First-principles data

crystal	symmetry	theory	result
Rh₃Fe	P6₃/mmc, No. 194	DFT-r2SCAN	elastic constant (C11) 409 GPa; elastic constant (C12) 164 GPa; elastic constant (C13) 150 GPa; elastic constant (C33) 447 GPa; elastic constant (C44) 78.1 GPa
SnMgAgSe₄	Imma, No. 74	r²SCAN+rVV10	elastic constant (C44) 10.7 GPa; elastic constant (C55) 22.2 GPa; elastic constant (C66) 17.3 GPa
Na2Cu2Si4O11	P-1	DFT-r2SCAN	elastic constant (C44) 23.6 GPa; elastic constant (C55) 34.6 GPa; elastic constant (C66) 50.6 GPa; elastic constant (C14) 12.9 GPa; elastic constant (C15) -25.5 GPa; elastic constant (C16) -3.6 GPa
PdTi2S4	C2/m	DFT-r2SCAN	elastic constant (C44) 39.3 GPa; elastic constant (C55) 38.1 GPa; elastic constant (C66) 34.2 GPa; elastic constant (C15) 0.5 GPa; elastic constant (C25) -3.6 GPa; elastic constant (C35) -20.4 GPa
Au₂PdF₆	P1̄, No. 2	r²SCAN+rVV10	elastic constant (C11) 56.8 GPa; elastic constant (C12) 50.2 GPa; elastic constant (C13) 50.8 GPa; elastic constant (C22) 76.3 GPa; elastic constant (C23) 58.3 GPa; elastic constant (C33) 89.6 GPa
La5AuIn4	P4/mmm	DFT-r2SCAN	elastic constant (C11) 69.0 GPa; elastic constant (C12) 34.9 GPa; elastic constant (C13) 49.8 GPa; elastic constant (C33) 69.5 GPa; elastic constant (C44) 32.6 GPa; elastic constant (C66) 35.3 GPa
InCuY₂Te₄	Cmcm, No. 63	r²SCAN+rVV10	elastic constant (C11) 78.6 GPa; elastic constant (C12) 30.8 GPa; elastic constant (C13) 20.8 GPa; elastic constant (C22) 61.3 GPa; elastic constant (C23) 29.7 GPa; elastic constant (C33) 75.1 GPa
MnCrVSi	F4̄3m, No. 216	DFT-r2SCAN	elastic constant (C11) 324 GPa; elastic constant (C12) 160 GPa; elastic constant (C44) 155 GPa